First-principles data

formula, space group, system, theory, remark, result
BaPbZrSnO6, P4mm, at 5 GPa, DFT (r2SCAN), -, theoretical minimum direct band gap 3.789 eV
Hg3Sb, Fm-3m, -, PET-OMAD-S (machine-learned potential), -, mean atomic volume 24.0 Å³ per atom
PbTaO3, Pm-3m, -, optB88-vdW, -, theoretical bandgap 0.00 eV
magnesium metatitanate (MgTiO₃), No. 160, -, rigid-ion Morse (force field), doubtful: the cell is unstable against strain in DFT, Hill shear modulus 31.32 GPa; Young's modulus (Voigt–Reuss–Hill average) 87.46 GPa; c11 273.9 GPa; c12 102.2 GPa; c13 60.87 GPa; c33 270.1 GPa
InGa₃P₃As, No. 38, -, GFN1-xTB (tight binding), -, mean atomic volume 23.4 Å³ per atom
Al3GaN4, P3m1, +4.5% shear strain between [1-100] and [0001], DFT (PBE), -, hole effective mass mh* harmonically averaged over directions 0.758 mₑ; energy difference ΔE with respect to the unstrained lattice 7.156 meV atom⁻¹; τ_shear 4.663 GPa
MgCd5S3Se3, P3m1, -1.5% biaxial strain in the (0001) plane, PET-OMAD-S (machine-learned potential), -, mean atomic volume 25.6 Å³ per atom
ordered Cd₀.₅Zn₀.₅S, No. 156, "+4.5% biaxial strain in the (0001) plane, other dimensions held", GLLB-SC, -, effective mass of electrons 0.17 mₑ
RbAu₃Se₂, No. 164, +2.4% biaxial strain in the (0001) plane, DFT (PBEsol), -, εs 11.2
D022 tantalum trialuminide, No. 139, -1% uniaxial strain along [110], PET-OMat-S (machine-learned potential), -, softest optical mode frequency at q = 0 (negative if unstable) 166.5 cm-1
BeCe₂As₂Te, No. 187, -, SevenNet-l3i5 (machine-learned potential), doubtful: it relaxed to a cell whose proportions differ from the given one's by over 8%, mean atomic volume 31.2 Å³ per atom
zinc dichloride (ZnCl₂), -, "nanosheet, on the lattice of NiCl2", DFT (PBEsol), -, E_vac − E_CBM 2.93 eV